DFT results

gaseous TeCl(OEt), name: chloro(ethoxo)tellurium by ωB97M-V//ωB97X-D3(BJ) -> Te 5p character of the added electron's orbital in the geometry-optimised anion 86 %, Cl 3p character of the added electron's orbital in the geometry-optimised anion 9 %, r.m.s. radius of the attached electron's orbital in the geometry-optimised anion 1.8 Å
gaseous TeMe(NCO), name: (isocyanato)(methyl)tellurium by ωB97M-V//ωB97X-D3(BJ) -> Te 5p character of the added electron's orbital in the geometry-optimised anion 72 %, N 2p character of the added electron's orbital in the geometry-optimised anion 12 %, O 2p character of the added electron's orbital in the geometry-optimised anion 5 %, r.m.s. radius of the attached electron's orbital in the geometry-optimised anion 2.1 Å
gaseous Te(OH), name: hydroxotellurium by ωB97M-V//ωB97X-D3(BJ) -> Te 5p character of the added electron's orbital in the geometry-optimised anion 90 %, O 2p character of the added electron's orbital in the geometry-optimised anion 9 %, r.m.s. radius of the attached electron's orbital in the geometry-optimised anion 1.8 Å
gaseous TeHPh, name: hydrido(phenyl)tellurium by ωB97M-V//ωB97X-D3(BJ) (remark: the ion is at best metastable) -> Te 5p character of the added electron's orbital in the geometry-optimised anion 50 %, C 2p character of the added electron's orbital in the geometry-optimised anion 22 %, C 2s character of the added electron's orbital in the geometry-optimised anion 10 %, H 1s character of the added electron's orbital in the geometry-optimised anion 8 %, added-electron orbital character not attributable to occupied free-atom shells (geometry-optimized anion) 9 %, r.m.s. radius of the attached electron's orbital in the geometry-optimised anion 2.3 Å
gaseous Te(vinyl), name: vinyltellurium by ωB97M-V//ωB97X-D3(BJ) -> Te 5p character of the added electron's orbital in the geometry-optimised anion 88 %, C 2p character of the added electron's orbital in the geometry-optimised anion 11 %, r.m.s. radius of the attached electron's orbital in the geometry-optimised anion 1.9 Å
gaseous TeHI, name: hydridoiodotellurium by ωB97M-V//ωB97X-D3(BJ) -> Te 5p character of the added electron's orbital in the geometry-optimised anion 57 %, I 5p character of the added electron's orbital in the geometry-optimised anion 39 %, r.m.s. radius of the attached electron's orbital in the geometry-optimised anion 2.4 Å
gaseous TeMeBr, name: bromo(methyl)tellurium by ωB97M-V//ωB97X-D3(BJ) -> Te 5p character of the added electron's orbital in the geometry-optimised anion 65 %, Br 4p character of the added electron's orbital in the geometry-optimised anion 30 %, r.m.s. radius of the attached electron's orbital in the geometry-optimised anion 2.2 Å
gaseous Te(CF3)Cl, name: chloro(trifluoromethyl)tellurium by ωB97M-V//ωB97X-D3(BJ) -> Te 5p character of the added electron's orbital in the geometry-optimised anion 63 %, Cl 3p character of the added electron's orbital in the geometry-optimised anion 24 %, r.m.s. radius of the attached electron's orbital in the geometry-optimised anion 2.0 Å
gaseous TeBr, name: tellurium monobromide by ωB97M-V//ωB97X-D3(BJ) -> Te 5p character of the added electron's orbital in the geometry-optimised anion 92 %, Br 4p character of the added electron's orbital in the geometry-optimised anion 8 %, r.m.s. radius of the attached electron's orbital in the geometry-optimised anion 1.8 Å